Calculated properties

[RPBE-D3//r2SCAN+rVV10] AlCl3 adsorbed on Ge(100)-(2×1), with one OH and one H on each dimer, and every OH on the same side of the row, coverage 0.78 per nm², intact (remark: not checked against measurements; counts from the monomer, though the vapour can be largely dimers): E_slab+ads − E_slab − E_ads,free = -2.03 eV
[DD-PBE0 on HSE06 geometries] 4H-SiC, O on the C site neighboring O on the C site, 4H polytype, charge +1, spin 1/2, on the hexagonal site of C and the hexagonal site of C, about C1 symmetry (remark: this charge is never the stable one): net unpaired spin on all carbon atoms combined = 0.23 electrons, net unpaired spin on all oxygen atoms combined = 0.08 electrons, net unpaired spin on all silicon atoms combined = 0.68 electrons
[r2SCAN on r2SCAN+rVV10 geometries] amorphous SiO2 with 4.1 OH groups/nm², Cl atom (in ClSi; bonded to Si) of the adsorbed product of the step O-H* + (O)2SiCl2* → (O)3SiCl* + HCl (earlier: SiCl4 binds at O-H and loses Cl as HCl, then the grafted group loses Cl as HCl to another O-H), coverage 0.69 per nm² (remark: one small patch, and a learned potential made the glass; the surface is metastable, as it has a lower form; the product may have lower forms): net Bader charge of the chlorine atom in the ground state = -0.76 e, final-state partial charge on Cl from Bader analysis, including the charge of the core hole = 0.05 e, Bader electron gain ΔN of the adsorbate in response to core ionization (overestimates the transferred charge) = 0.19
[LAK on r2SCAN geometries] a-InGaZnO4 (cooling rate 3 K/ps), Zn atom (neighbours O at 1.92, 1.96, 1.99 and 2.20 Å; H at 1.68 Å; nearest metal Ga at 2.99 Å; 1.68 Å from the defect) at interstitial H (charge 0; as H on metal; nearest metals Zn at 1.7 Å, Ga at 2.1 Å, Ga at 2.6 Å, In at 2.9 Å and In at 3.3 Å) (remark: a learned potential made the glass; the structure isn't a minimum in HSE06; this form is never the stable one in HSE06): s-orbital spin population in the atom's PAW sphere = -0.015 electrons, p-orbital spin population in the atom's PAW sphere = -0.008 electrons, d component of the site-projected spin magnetisation (PAW sphere) = 0.116 electrons